Simulation summary

We ran AM05 on ordered Mo0.5W0.5FeGa2Ge2 (space group I-42m) and found that its DOS near E_F (about ±0.4 eV) is 0.655 states/eV per atom, its spin polarization around the Fermi energy is -27.32 % and its highest spin moment of any atom is 1.704 μ_B.

We ran GGA-PBE on Sc at the Ti position (Sc_Ti) in Hf2TiSe6 (space group P-3m1) (1 out of 4) and found that its DOS near E_F (about ±0.4 eV) is 0.147 states/eV per atom.

When In at the Hf position (In_Hf) (site 1 of 2) in ordered Hf0.75Zr0.25O2 (space group Pmm2) (1 out of 6) is calculated with PET-OMat-S+D3(BJ) (machine-learned potential), the substitution energy E_sub is 8.0 eV.

We ran GGA-PBEsol on the (110) surface of zinc-blende AlP (space group F-43m) (7.7 Å film) and found that its CBM depth below vacuum is 4.5 eV.

When silver(II,III) oxide(010) surface (space group P21/c) (13.9 Å thin film) is calculated with GGA-PBE, the average nearest-neighbor distance ⟨d_NN⟩ is 2.042 Å, the z_max − z_min of the slab's atomic positions is 12.60 Å and the smallest interatomic separation is 1.995 Å.

We ran GGA-PBEsol on iron tetraboride(010) surface (space group Pnnm) (10.5 Å thin film) and found that its electron work function is 5.8 eV.

When an ultrathin sheet of SnSTe is calculated with GGA-PBEsol, the DOS near E_F (about ±0.4 eV) is 0.249 states/eV per atom.

We ran GGA-PBEsol on Ga at the Si position (Ga_Si) (site 7 of 7) in ordered Ge0.125Si0.875 (space group R3m) (1 out of 28) and found that its substitution energy E_sub is 0.6 eV.